First-principles data

When the 193Ir Mössbauer spectrum of IrAsBr2 [P3m1] is calculated with r²SCAN+rVV10, the isomer shift (IS) at the Ir site relative to Ir metal is -0.44 mm/s. When the 193Ir Mössbauer effect in IrRh$_2$Cr [#40] is calculated with DFT (r2SCAN), the isomer shift (IS) at the Ir site relative to Ir metal is 0.91 mm/s.